First-principles data

rev-vdW-DF2 on r2SCAN+rVV10 geometries run on SiO2 glass of ordinary density modelled by the bond-switching method, reaction Si-O + H2O → Si-OH + H-O of one molecule with one Si-O bond, for cleavage of one 1.63 Å bond selected for a low transition-state energy, where the attacked Si has 4 O neighbors and the departing O has 2 Si neighbors, with an Si–O–Si angle of 130° (remark: barely checked against measurements; the glass is a bond-switching model; probably about 0.2 eV too low, to judge by coupled cluster on molecules) finished: transition-state energy relative to the gas-phase molecule and pristine glass = 0.44 eV, activation energy relative to the molecule's lowest-energy state next to the bond = 0.62 eV
r2SCAN with HSE06 band edges run on YAl3N4 in Cm, monoclinic, C-on-N substitution, ordered alloy, Wyckoff position 2a, neighbors: 2 Al + 2 Y, mean distance 1.99 Å (remark: this method missed its lab check on levels) finished: zero-phonon energy for hole capture at a centre of charge -1 = 2.25 eV, Franck–Condon relaxation energy on hole trapping by the -1 charge state = 0.56 eV, mean phonon energy ħω for hole capture at q = -1 = 67 meV, HR factor S, lower limit (h⁺ capture, charge state -1) = 8.4, classical barrier for nonradiative hole capture in charge state -1 = 1.26 eV, spectral width of the emission at room temperature (h⁺ capture, initial q = -1) = 0.49 eV
r2SCAN+rVV10 run on polar orthorhombic (Pca21) ZrO2 with Zn on 3.12% of the cation sites and compensating vacancies on 1.56% of the O sites, stress-free, one quasi-random Zr31ZnO63 cell, uniform polarization reversal with oxygen crossing the cation planes, through Pbcm (remark: not checked against measurements) finished: polarisation switching barrier = 122.6 meV per formula unit, energy difference between the reversed and initial states at fixed dopant positions = 0.0 meV per formula unit, switched charge density along c divided by two (Ps) = 66.0 μC/cm2
r2SCAN+rVV10 run on Ti-substituted GaN in the rocksalt structure (cation-site occupancy: 12.5% Ti, 4.17% compensating vacancies), unstressed, disorder represented by a single Ga40Ti6N48 quasirandom cell (remark: the same calculation in HSE06 missed its lab check) finished: calculated band gap Eg (counting any defect levels) = 1.75 eV
PBE0-D3(BJ)//ωB97X-D3(BJ) run on removal of one hydrogen atom from an isolated SbH2(NH2) molecule to leave SbH(NH2) (remark: not checked against measurements) finished: BDE(0 K) = 2.59 eV
PBE0-D3(BJ)//ωB97X-D3(BJ) run on product adduct in the gas-phase ligand-exchange reaction of WO2Cl2 with AlI3 to give WO2ClI and AlClI2, singlet state (remark: not checked against measurements) finished: enthalpy relative to the separated reactants at 298 K = -114.7 kJ mol⁻¹
r2SCAN+rVV10 run on wurtzite ZnO doped with 16.7% Mg on the cation sites, (0001) film, equibiaxial strain -1%, one SQS realization, cell contents Zn40Mg8O48 finished: mean net Bader charge of Zn = 1.28 e, mean net Bader charge of Mg = 1.74 e, mean net Bader charge of O = -1.36 e
ωB97M-V//ωB97X-D3(BJ) run on gas-phase dissociation Ru(dmbd)⁻ → Ru⁻ + dmbd, dmbd: 2,3-dimethylbutadiene (remark: not checked against measurements; an atom's spin-orbit lowering may be too small) finished: D(0 K) = 1.66 eV
HSE06 + transition-state theory with r2SCAN prefactors run on O vacancy holding two H in amorphous In-Ga-Zn oxide (In:Ga:Zn = 4:2:3), averaged across sites (remark: a learned potential made the glass; not checked against measurements; in r2SCAN it would probably ionise first at some sites; a larger cell would probably lower r2SCAN's barrier at most sites) finished: log10 of the lowest-barrier hop rate per second, two H on metals → H2, charge 0, 100 °C = -5.4, log10 of the lowest-barrier hop rate per second, two H on metals → H2, charge 0, 250 °C = 0.0, log10 of the lowest-barrier hop rate per second, two H on metals → H2, charge 0, 400 °C = 3.1
RPBE run on S at the Cu(111)/TiN(111) coincidence interface with Ti-terminated TiN, A = 0.66 nm² per solute, coincidence lattice of 4:3 surface meshes, azimuthal rotation 30°, TiN strained by -2.4% and -2.4% (remark: not checked against measurements; an idealized interface, with no sites tried inside the TiN) finished: solute binding energy at the most stable site relative to a substitutional site in bulk Cu, negative if bound = -1.15 eV
transition-state theory on HSE06-D3(BJ)//r2SCAN+rVV10 with a ωB97M-V cluster correction run on otherwise H-covered Si(110), reaction SiHCl3(g) → SiHCl2* + Cl* (dissociative adsorption; SiHCl2 goes to the Ge atom and Cl to the Si atom) at two bonded surface atoms (bare Si and bare Ge), 1.25 nm² cell (remark: r2SCAN+rVV10 missed its lab check on barriers) finished: base-10 logarithm of the per-site rate (s⁻¹, per free site) of barrier crossing from the gas at 1 Torr and 400 °C = 1.4, base-10 logarithm of the per-site rate (s⁻¹, per free site) of barrier crossing from the gas at 1 Torr and 600 °C = 1.3, base-10 logarithm of the per-site rate (s⁻¹, per free site) of barrier crossing from the gas at 1 Torr and 800 °C = 1.3, base-10 logarithm of the per-site rate (s⁻¹, per free site) of barrier crossing from the gas at 1 Torr and 1000 °C = 1.4, log10 of the rate coefficient in s⁻¹ for crossing the barrier out of the adsorbed state at 400 °C = 9.2, log10 of the rate coefficient in s⁻¹ for crossing the barrier out of the adsorbed state at 600 °C = 9.7
CCSD(T)//ωB97X-D3(BJ) run on Br-atom loss on electron ionization of gaseous ZrCl3Br (products: ZrCl3⁺ + Br + 2 e⁻) (remark: not checked against measurements) finished: thermochemical threshold Eth(0 K) = 12.08 eV